Calculations on planar-constrained hexagonal h-AlN with 33.3% of the cations replaced by Lu (pinned to the wurtzite polymorph's (0001) surface mesh, biaxial in-plane strain of +3%, cation disorder from a single Al32Lu16N48 SQS) with r²SCAN+rVV10 yield a V per cation of 22.83 Å^3, a lattice constant ratio (c/a) of 1.329 and an average biaxial film stress σf (compressive negative) of -8.2 GPa.